With PBEsol+DMFT, we obtain for Ti2SiN (space group R-3m) (constrained to the Ti2GeN lattice) a largest lasting moment of a d shell in the paramagnet of 0.141 μB, a largest instantaneous moment of a d shell of 1.558 μB and a mass enhancement of the quasiparticles of 1.198.

With PBEsol+DMFT, we obtain for AuNi2In2 (space group I4mm) a largest lasting moment of a d shell in the paramagnet of 0.351 μB, a largest instantaneous moment of a d shell of 1.016 μB and a mass enhancement of the quasiparticles of 1.806.

Calculations on LaCoGa6 (space group P4/mmm) with PBEsol+DMFT yield a largest lasting moment of a d shell in the paramagnet of 0.154 μB, a largest instantaneous moment of a d shell of 1.356 μB and a mass enhancement of the quasiparticles of 1.158.

Calculations on Y2CoNi3Si4 (space group P-4m2) with PBEsol+DMFT yield a largest lasting moment of a d shell in the paramagnet of 0.332 μB, a largest instantaneous moment of a d shell of 1.417 μB and a mass enhancement of the quasiparticles of 1.284.

Calculations on Co5Al (space group P-62m) (at p = 2 GPa) with PBEsol+DMFT yield a largest lasting moment of a d shell in the paramagnet of 0.592 μB, a largest instantaneous moment of a d shell of 1.526 μB and a mass enhancement of the quasiparticles of 1.914.

Calculations on CrB (space group Cmcm) (+4.5% shear strain between [001] and [100]) with PBEsol+DMFT yield a largest lasting moment of a d shell in the paramagnet of 0.231 μB, a largest instantaneous moment of a d shell of 1.871 μB and a mass enhancement of the quasiparticles of 1.257.

Calculations on TiMnCo4 (space group F-43m) ((001) biaxial strain, ε = -1.5%) with PBEsol+DMFT yield a largest lasting moment of a d shell in the paramagnet of 3.509 μB and a largest instantaneous moment of a d shell of 3.673 μB.

Calculations on Cs2LiCrH6 (space group P-3m1) with PBEsol+DMFT yield a largest lasting moment of a d shell in the paramagnet of 3.286 μB and a largest instantaneous moment of a d shell of 3.464 μB.

Calculations on Li4MnTe4 (space group I-42m) with PBEsol+DMFT yield a largest lasting moment of a d shell in the paramagnet of 3.476 μB and a largest instantaneous moment of a d shell of 3.679 μB.

With PBEsol+DMFT, we obtain for Fe5Si7 (space group I4mm) ((001) biaxial strain, ε = -2%) a largest lasting moment of a d shell in the paramagnet of 0.387 μB, a largest instantaneous moment of a d shell of 1.666 μB and a mass enhancement of the quasiparticles of 1.456.

Calculations on Nb4Mn4Ru4Al3Ga (space group P-43m) with PBEsol+DMFT yield a largest lasting moment of a d shell in the paramagnet of 1.224 μB, a largest instantaneous moment of a d shell of 2.245 μB and a mass enhancement of the quasiparticles of 1.945.

Calculations on LuCo (space group Cmcm) with PBEsol+DMFT yield a largest lasting moment of a d shell in the paramagnet of 0.237 μB, a largest instantaneous moment of a d shell of 1.442 μB and a mass enhancement of the quasiparticles of 1.401.

With PBEsol+DMFT, we obtain for Pd3NiCu2 (space group P4/mmm) a largest lasting moment of a d shell in the paramagnet of 0.892 μB and a largest instantaneous moment of a d shell of 1.059 μB.

Calculations on FeAl2B2 (space group P4/mbm) with PBEsol+DMFT yield a largest lasting moment of a d shell in the paramagnet of 0.243 μB, a largest instantaneous moment of a d shell of 1.637 μB and a mass enhancement of the quasiparticles of 1.305.

With PBEsol+DMFT, we obtain for FeCoNi6 (space group Cmcm) ((010) biaxial strain, ε = +1%) a largest lasting moment of a d shell in the paramagnet of 2.559 μB and a largest instantaneous moment of a d shell of 2.773 μB.

Calculations on MnN (manganese mononitride) (space group I4/mmm) ((001) biaxial strain, ε = -1%) with PBEsol+DMFT yield a largest lasting moment of a d shell in the paramagnet of 3.158 μB and a largest instantaneous moment of a d shell of 3.435 μB.

With PBEsol+DMFT, we obtain for Nd2CuO4 (neodymium cuprate) (space group I4/mmm) (at p = 1.5 GPa) a largest lasting moment of a d shell in the paramagnet of 0.174 μB, a largest instantaneous moment of a d shell of 0.765 μB and a mass enhancement of the quasiparticles of 1.687.

With PBEsol+DMFT, we obtain for Ca2NiN2 (space group C2/m) (-0.5% uniaxial strain parallel to [010]) a largest lasting moment of a d shell in the paramagnet of 0.056 μB and a largest instantaneous moment of a d shell of 1.042 μB.

Calculations on half-Heusler TiPtGe with PBEsol+DMFT yield a largest lasting moment of a d shell in the paramagnet of 0.068 μB and a largest instantaneous moment of a d shell of 1.573 μB.

Calculations on W3VCrN5 (space group R3m) (at 3 GPa) with PBEsol+DMFT (remark: not the ground state) yield a largest lasting moment of a d shell in the paramagnet of 2.677 μB and a largest instantaneous moment of a d shell of 2.935 μB.

With PBEsol+DMFT, we obtain for SrPdFeAs2 (space group F222) (+2.4% strain along [001], no Poisson relaxation) a largest lasting moment of a d shell in the paramagnet of 1.971 μB and a largest instantaneous moment of a d shell of 2.413 μB.

With PBEsol+DMFT, we obtain for MoOBr2 (space group C2/m) (+3.6% biaxial strain in the (100) plane) a largest lasting moment of a d shell in the paramagnet of 0.348 μB, a largest instantaneous moment of a d shell of 1.746 μB and a mass enhancement of the quasiparticles of 1.353.

Calculations on LuNi5 (space group P6/mmm) (+3% strain along [0001], no Poisson relaxation) with PBEsol+DMFT yield a largest lasting moment of a d shell in the paramagnet of 0.195 μB, a largest instantaneous moment of a d shell of 1.035 μB and a mass enhancement of the quasiparticles of 1.832.

Calculations on TiCo2Al (space group P4/mmm) (constrained to the MnCo2Al lattice) with PBEsol+DMFT yield a largest lasting moment of a d shell in the paramagnet of 0.236 μB, a largest instantaneous moment of a d shell of 1.599 μB and a mass enhancement of the quasiparticles of 1.459.

With PBEsol+DMFT, we obtain for V3Zn2 (space group I4/mmm) (+1.5% uniaxial strain along [110]) a largest lasting moment of a d shell in the paramagnet of 0.357 μB, a largest instantaneous moment of a d shell of 1.980 μB and a mass enhancement of the quasiparticles of 1.407.

Calculations on BaAg2CuF8 (space group I-4) (at p = 5 GPa) with PBEsol+DMFT yield a largest lasting moment of a d shell in the paramagnet of 0.979 μB and a largest instantaneous moment of a d shell of 0.992 μB.

With PBEsol+DMFT, we obtain for Mg2NiLi (space group Fm-3m) a largest lasting moment of a d shell in the paramagnet of 0.040 μB, a largest instantaneous moment of a d shell of 0.844 μB and a mass enhancement of the quasiparticles of 1.108.

Calculations on Ca2RuPdZn (space group Imm2) with PBEsol+DMFT yield a largest lasting moment of a d shell in the paramagnet of 0.236 μB, a largest instantaneous moment of a d shell of 1.301 μB and a mass enhancement of the quasiparticles of 1.257.

Calculations on Mg2Co2Ga (space group Immm) (on the lattice of Mg2Pd2Ga) with PBEsol+DMFT yield a largest lasting moment of a d shell in the paramagnet of 0.660 μB, a largest instantaneous moment of a d shell of 1.474 μB and a mass enhancement of the quasiparticles of 2.233.

With PBEsol+DMFT, we obtain for Sc6RuTe2 (space group P-62m) a largest lasting moment of a d shell in the paramagnet of 0.079 μB, a largest instantaneous moment of a d shell of 1.479 μB and a mass enhancement of the quasiparticles of 1.011.

Calculations on MnS2 (manganese disulfide) (space group P-3m1) with PBEsol+DMFT yield a largest lasting moment of a d shell in the paramagnet of 2.818 μB and a largest instantaneous moment of a d shell of 3.110 μB.

Calculations on Fe5RhNi2 (space group I4/mmm) (constrained to the Fe5RhPt2 lattice) with PBEsol+DMFT yield a largest lasting moment of a d shell in the paramagnet of 2.379 μB and a largest instantaneous moment of a d shell of 2.676 μB.